{"compound": "C24H24I2S2Si2", "space_group": "P-1", "method": "r2SCAN + SOC", "hole-band spin splitting [meV]": 0.00, "coefficient α of the SOC-induced valence-band spin splitting [eV Å]": 0.00, "spin splitting Δ_CB [meV]": 0.00, "spin-splitting parameter α of the conduction band [eV Å]": 0.00}
{"compound": "La3Fe2Sn4", "space_group": "C2/m", "method": "r²SCAN", "La 5d PDOS per atom integrated over occupied states": 2.2, "centroid of the occupied La 5d PDOS (E_F = 0) [eV]": -1.99, "La 4f PDOS per atom integrated over occupied states": 0.1, "centroid of the occupied La 4f PDOS (E_F = 0) [eV]": -1.46, "Fe 3d PDOS per atom integrated over occupied states": 6.7, "centroid of the occupied Fe 3d PDOS (E_F = 0) [eV]": -2.59}
{"compound": "Sr4ScV3O12", "space_group": "I4/mmm", "method": "r2SCAN+U", "cell volume per atom [A^3/atom]": 12}
{"compound": "YMgPdGa", "space_group": "F-43m", "method": "r²SCAN", "nearest-neighbour bond length d(Mg–Pd) [angstrom]": 2.94, "nearest-neighbour bond length d(Y–Ga) [angstrom]": 2.94, "nearest-neighbour bond length d(Y–Pd) [angstrom]": 2.94}
{"compound": "CaPd2Al2", "space_group": "P4/nmm", "method": "r²SCAN", "spectral reflectance R(λ) at 450 nm [%]": 63, "spectral reflectance R(λ) at 550 nm [%]": 70, "spectral reflectance R(λ) at 633 nm [%]": 76, "spectral reflectance R(λ) at 650 nm [%]": 77}
{"compound": "SrCCl", "space_group": "C2/m", "method": "HSE", "calculated direct band gap [eV]": 5.38, "calculated E_gap with SO coupling [eV]": 5.09}
{"compound": "CaV5O7", "space_group": "P2_1/m", "method": "r2SCAN+U", "E_f [eV atom⁻¹]": -2.5}
{"compound": "KCaErCl6", "space_group": "P-31c", "method": "r2SCAN+rVV10 shifted to the HSE06 gap", "refractive index n (λ → ∞)": 1.64, "ε_inf": 2.68, "n at 589 nm": 1.66, "birefringence Δn at long wavelengths": 0.015, "refractive-index anisotropy at 589 nm": 0.016, "V_d": 45}
{"compound": "La8IrAu2C", "space_group": "P-1", "method": "r²SCAN", "E_f [eV atom⁻¹]": -0.5}
{"compound": "CsRb2Cu2Cl6", "space_group": "C2/m", "method": "HSE", "largest unsigned sphere-projected magnetic moment among copper sites [μ_B]": 0.36}
{"compound": "YRu2Ga2", "space_group": "I4/mmm", "method": "r²SCAN", "on-site magnetic moment m_Y [μ_B]": -0.04}
{"compound": "SnGeTe2", "space_group": "Pnma", "method": "r2SCAN+rVV10", "hydrostatic pressure coefficient of the energy gap [meV/GPa]": -257, "calculated derivative of the band gap with respect to ln V [eV]": 4.84, "calculated dE_g^dir/d ln V [eV]": 2.24, "bulk modulus −V(∂P/∂V) [GPa]": 18.8}
{"compound": "Ba2Ag3In", "space_group": "Cm", "method": "r²SCAN", "principal EFG component V_zz at the In site [×10²¹ V/m²]": 7.17, "(V_xx − V_yy)/V_zz at the In site": 0.07, "modulus of the indium nuclear quadrupole coupling e²Qq/h [MHz]": 134, "maximum indium nuclear quadrupole resonance (NQR) frequency [MHz]": 22.3}
{"compound": "CeOSe", "space_group": "P4/nmm", "method": "r2SCAN shifted to the HSE06 gap", "refractive index n (λ → ∞)": 4.42, "ε_inf": 19.5, "n at 589 nm": 2.61, "birefringence Δn at long wavelengths": 0.589, "refractive-index anisotropy at 589 nm": 0.205, "direct absorption onset at α = 1 μm⁻¹ [eV]": 0.62}
{"compound": "Mg2InOsO6", "space_group": "R3", "method": "r2SCAN shifted to the HSE06 gap", "n(E ⊥ c) at 589 nm": 2.27, "c-axis refractive index at 589 nm": 2.24}
{"compound": "BaEuPBr", "space_group": "R3m", "system": "151Eu Mössbauer spectrum", "method": "r2SCAN+rVV10", "europium isomer shift referenced to EuF3 [mm/s]": -10.5, "quadrupole coupling eQV_zz at the Eu site [mm/s]": 10.71, "principal EFG component V_zz at the Eu site [×10²¹ V/m²]": 8.52, "(V_xx − V_yy)/V_zz at the Eu site": 0.00}
{"compound": "SmHS", "space_group": "P-6m2", "method": "r²SCAN", "E_f [eV atom⁻¹]": -1.8}
{"compound": "CaAuGaAl", "space_group": "Amm2", "method": "r²SCAN", "electronic density of states N(E_F) with SO coupling [per eV per atom]": 0.27}
{"compound": "CsLiNpBr6", "space_group": "P-31c", "method": "r2SCAN+U", "Np-site μ_spin magnitude (incl. SOC) [μ_B]": 2.84, "total spin mag. moment incl. SO coupling [μB per formula unit]": 2.88}
{"compound": "W2O2(PO4)(P2O7)", "space_group": "P2_1/c", "method": "r2SCAN+U", "E_f [eV atom⁻¹]": -2.3}
{"compound": "CoMnPa2O8", "space_group": "I-4", "method": "r2SCAN+U shifted to the HSE06 gap", "refractive index n (λ → ∞)": 2.35, "ε_inf": 5.52, "n at 589 nm": 2.51, "birefringence Δn at long wavelengths": 0.065, "refractive-index anisotropy at 589 nm": 0.053, "direct absorption onset at α = 1 μm⁻¹ [eV]": 2.47}
{"compound": "Mg2PN3", "space_group": "Cmc2_1", "method": "r²SCAN", "m_e* (DOS) [m₀]": 0.40, "N_c at 300 K [per cm³]": 6.3e+18, "energy separation to the next conduction band [eV]": 0.80, "effective mass of a hole (m*_h) [m₀]": 1.3, "hole DOS mass m_dh [m₀]": 2.4, "effective density of states in the valence band at 300 K [per cm³]": 9.1e+19}
{"compound": "C8H11Br3Ti", "space_group": "P-1", "method": "r2SCAN+rVV10", "energy offset between the first and second valence bands [eV]": 0.01}
{"compound": "Zr2NbB6", "space_group": "P6/mmm", "method": "r²SCAN", "principal EFG component V_zz at the Zr site [×10²¹ V/m²]": 4.43, "(V_xx − V_yy)/V_zz at the Zr site": 0.00, "modulus of the zirconium nuclear quadrupole coupling e²Qq/h [MHz]": 18.8, "maximum zirconium nuclear quadrupole resonance (NQR) frequency [MHz]": 5.65, "principal EFG component V_zz at the Nb site [×10²¹ V/m²]": 1.91, "(V_xx − V_yy)/V_zz at the Nb site": 0.00}
{"compound": "Ti3NbGa2C2", "space_group": "P3m1", "method": "r²SCAN", "bulk elastic modulus [GPa]": 162}
{"compound": "Co3O2F4", "space_group": "P-1", "method": "r2SCAN+U", "Curie–Weiss θ [K]": -682}
{"compound": "K2Ag2SrCl6", "space_group": "C2/m", "method": "r2SCAN+rVV10", "m_e* [m₀]": 0.51}
{"compound": "ZnIn2Se4", "space_group": "I-4", "method": "r2SCAN+rVV10", "average volume of zinc atoms by Bader partitioning [Å^3]": 14.8, "average volume of indium atoms by Bader partitioning [Å^3]": 20.7, "average volume of selenium atoms by Bader partitioning [Å^3]": 32.8}
{"compound": "Sc2AuAlC", "space_group": "P4/mmm", "method": "r²SCAN", "modulus of the aluminum nuclear quadrupole coupling e²Qq/h [MHz]": 20.3, "maximum aluminum nuclear quadrupole resonance (NQR) frequency [MHz]": 6.10, "principal EFG component V_zz at the C site [×10²¹ V/m²]": 1.82, "(V_xx − V_yy)/V_zz at the C site": 0.00}
{"compound": "Be2PH", "space_group": "Pm", "method": "HSE", "calculated direct band gap [eV]": 3.09, "calculated E_gap with SO coupling [eV]": 3.05}
{"compound": "CsCoOsP2", "space_group": "I-4m2", "method": "r²SCAN", "partial DOS of Co 3d states at E_F per eV and Co atom": 0.65, "partial DOS of Os 5d states at E_F per eV and Os atom": 0.35, "partial DOS of P 3p states at E_F per eV and P atom": 0.19}
{"compound": "Ta4WMn", "space_group": "P4/mmm", "method": "r²SCAN", "partial DOS of Ta 5d states at E_F per eV and Ta atom": 0.49, "partial DOS of W 5d states at E_F per eV and W atom": 0.87, "partial DOS of Mn 3d states at E_F per eV and Mn atom": 0.43}